- CuSO4·5H2O [P-1]: r2SCAN+rVV10 modulus of rigidity (G) 16.0 GPa, Young's modulus (Y) 42.3 GPa, Poisson's ratio 0.32, mass density 2.39 g/cc, bulk modulus 36.1 GPa, universal elastic anisotropy (A$_U$) 0.84; vs experiment: density 2.286 g/cm³ (triclinic, 298 K)
- Ba$_8$As$_5$Te [I$\bar{4}$]: r2SCAN+rVV10 modulus of rigidity (G) 17.9 GPa, Young's modulus (Y) 45.6 GPa, Poisson's ratio 0.28, mass density 5.31 g/cc, bulk modulus 33.9 GPa, universal elastic anisotropy (A$_U$) 0.40
- sodium tricyanomethanide (NaC$_4$N$_3$) [P$\bar{1}$]: DFT-r2SCAN modulus of rigidity (G) 6.2 GPa, Young's modulus (Y) 16.8 GPa, Poisson's ratio 0.35, mass density 1.52 g/cc, bulk modulus 14.7 GPa, universal elastic anisotropy (A$_U$) 7.4
- YPd$_4$Al [Cmmm]: DFT-r2SCAN modulus of rigidity (G) 48.3 GPa, Young's modulus (Y) 130 GPa, Poisson's ratio 0.35, mass density 8.64 g/cc, bulk modulus 143 GPa, universal elastic anisotropy (A$_U$) 0.92